Simulation summary

compound & space group & theory & atomic volume [Å^3/atom] \\
\hline
SrEuIr4Ge4 & Cmmm & r2SCAN & 18.7 \\
BeMgCd2Se4 & P-42m & AM05 & 24.7 \\
Hf2NbV5S12 & P1 & PBEsol & 18.7 \\
Na3SbS2Se2 & Fmm2 & r2SCAN+D3(BJ)-ATM & 24.3 \\